Computed values

Task: estimate the r2SCAN result for Y2CuSi3 (Imm2).
Answer: theoretical density 4.82 g/cm3, cohesive energy per atom 5.13 eV/atom and total DOS at the Fermi energy 0.331 per eV per atom